First-principles data

BaAuO<sub>2</sub> (C2/m, #12); r²SCAN+D3(BJ)-ATM; density of states within about 0.4 eV of the Fermi level 1.109 states/eV per atom
strontium carbonate (R3m, #160); DD-r²SCANH; theoretical band gap 8.24 eV